Formula & Space group & Case & Functional & Remark & Result & measured \\
\hline
Pb7SnTe8 & P4/mmm & - & DFT (PBEsol) & - & E$_{f}$ -0.4 eV atom⁻¹ & - \\
NaBaLaCl6 & P3 & on the lattice of NaBaLaBr6 & MACE-MPA-0 (machine-learned potential) & - & lowest optical-branch frequency at the BZ center (negative for an imaginary mode) 31.52 1/cm & - \\
BiCsSTe & R3m, rhombohedral & - & DFT (PBEsol) & - & m$_{e}$* 0.16 m_e & - \\
K2Na2SeTe & P4mm & - & DFT (PBEsol) & - & E$_{f}$ -1.0 eV atom⁻¹ & - \\
Ti3RuAl2N2 & P3m1 & - & WC & doubtful: it includes the strain energy of another functional's geometry & E$_{f}$ -1.0 eV atom⁻¹ & - \\
zinc-blende MgSe & F-43m & - & hybrid DFT (HSE06) & - & theoretical E$_{g}$ 3.6 eV & band gap 4.05 eV (zinc blende, 300 K) \\
Ga$_{6}$TiMg & P4/mmm, tetragonal & - & DFT (PBEsol) & - & electronic DOS in a window of about ±0.2 eV centered on the Fermi energy 0.396 states/eV per atom; polycrystalline shear modulus in the Voigt-Reuss-Hill approximation 35.37 GPa; E$_{Hill}$ 92.43 GPa; single-crystal elastic constant C11 126.3 GPa; single-crystal elastic constant C12 53.69 GPa; single-crystal elastic constant C13 53.81 GPa & - \\
Cu$_{3}$MgB & Pm$\bar{3}$m, cubic & - & DFT (LDA) & - & electronic DOS in a window of about ±0.2 eV centered on the Fermi energy 0.313 states/eV per atom & - \\
AlMnTe & F$\bar{4}$3m, cubic & using the MnRhTe cell parameters & hybrid DFT (HSE06) & - & theoretical E$_{g}$ 0.0 eV & - \\
Li2BiSbSe4 & P2/m & - & r2SCAN+D3(BJ) & doubtful: it includes the strain energy of another functional's geometry & E$_{f}$ -0.8 eV atom⁻¹ & - \\
AuAgSb & P4/nmm, tetragonal & - & PET-MAD-S 1.6 (machine-learned potential) & - & volume per atom 22 Å³ per atom & - \\
ZrFe$_{4}$Si$_{3}$ & P4/mmm, tetragonal & - & DFT (PBEsol) & - & single-crystal elastic constant C33 376.5 GPa; single-crystal elastic constant C44 113.8 GPa; Poisson's ratio (Voigt–Reuss–Hill average) 0.280; isotropic aggregate V$_{P}$ 7.426 km s⁻¹; v$_{t}$ (polycrystal) 4.105 km s⁻¹; elastic Debye temperature θ$_{D}$ 604.4 K & - \\